Calculated properties

Calculations on La$_2$ZnAs$_4$ (lanthanum zinc arsenide) [I-4m2] with r2SCAN+rVV10 yield a crystallographic density D$_x$ of 6.46 g/cm³, a signed distance to the hull of all other phases (positive above) of 46 meV per atom, a cohesive energy of the solid of 4.29 eV per atom and a N(E$_F$) of 0.31 per eV per atom.